First-principles data

Task: estimate the DFT-HSE06 result for the point defect S_Se in Hf₅Se₄ (hafnium selenide) (space group I4/m) (1 out of 12).
Answer: energy of substitution -0.31 eV

Task: estimate the r2SCAN+SOC result for the (110) surface of half-Heusler MgPdSb (space group F-43m) (15.5 Å film).
Answer: work function 4.44 eV

Q: What does r2SCAN+rVV10 give for a (101̄0)-oriented surface of CaCu₂Si (calcium copper silicide) (space group R3̄m) (7.1 Å thick layer) (remark: doubtful: it includes the strain energy of another functional's geometry)?
A: The surface energy is 1.56 J/m^2.

Task: estimate the MACE-MPA-0 (machine-learned potential) result for NaTl₂CrCl₆ (sodium thallium chromium chloride) (space group P3̄m1) (remark: without LO-TO splitting).
Answer: highest-frequency Γ mode without LO–TO splitting 304 cm^-1

Task: estimate the SOGGA11-X result for the point defect Ge_Sb (7-fold site) in BaSbH (space group P1) (1 out of 12) (remark: doubtful).
Answer: calculated maximum gap around the Fermi energy 1.678 eV and calculated HOMO-LUMO energy gap ΔE_HL 1.678 eV

Task: estimate the DFT-PBEsol result for Pb substituting for Bi in Pd6CuBi (space group P4/mmm) (1 in 4).
Answer: energy of substitution 0.11 eV

Q: What does MACE-MPA-0 (machine-learned potential) give for Sc4TeS3Se (space group P-1)?
A: The G_H is 39.54 GPa, the Hill Young's modulus E_H is 97.06 GPa, the frequency of the highest optical mode at Γ in the computed cell is 290.2 cm^-1, the ΔH_mix relative to Sc₄Te₄Se (C2/m) and Sc₄S₄Se (C2/m) is 11.19 meV/atom, the VRH Poisson's ratio is 0.227 and the speed of sound (longitudinal, polycrystalline) is 5.211 km/s.

Task: estimate the MGGAC result for the point defect Te_S in a sheet of HfS₂ (hafnium sulfide) (1 out of 24).
Answer: E_vac − E_CBM 5.18 eV

Task: estimate the DFT-r2SCAN result for the neutral point defect Vac_Sr (12-fold site) in Sr₃Zn₂Sn₂ intermetallic (space group Immm) (35-atom supercell).
Answer: average outward displacement of the defect's nearest neighbors 0.075 Å and largest displacement magnitude among host-lattice atoms 0.159 Å

Task: estimate the N12 result for the neutral point defect Se_S in ordered ZnS₀.₂₅Se₀.₇₅ (space group I4̄2m) (32-atom supercell, referenced to the pure elements) (remark: doubtful: it includes the strain energy of another functional's geometry).
Answer: formation energy 0.20 eV

Q: What does DFT (LDA) give for Mg₁₄YSn intermetallic (space group P6̄m2)?
A: The density of states within about 0.4 eV of the Fermi energy is 0.519 states/eV per atom.

Q: What does HSE12s give for Sn₂PtS₆ (tin platinum sulfide) (space group C2/m)?
A: The calculated lowest direct band-gap energy E_dir is 2.383 eV.

Task: estimate the DFT-r2SCAN result for a (001)-oriented surface of Pt₅Ge₂ (platinum germanide) (space group C2/c) (11.1 Å thick layer).
Answer: surface energy 1.67 J/m^2

Task: estimate the DFT-r2SCAN result for the neutral point defect Vac_Ta in Mg₃TaIr₄ intermetallic (space group P4/mmm) (32-atom supercell, referenced to the pure elements).
Answer: formation energy 5.97 eV

Task: estimate the MVS result for a (100)-oriented surface of Fe₂Co₂Al₇ intermetallic (space group C2/m) (8.9 Å thick layer).
Answer: work function 4.06 eV

Q: What does EV93 give for the (010) surface of CuCd2GaS4 (space group Cm) (9.7 Å film)?
A: The E_vac − E_CBM is 3.43 eV.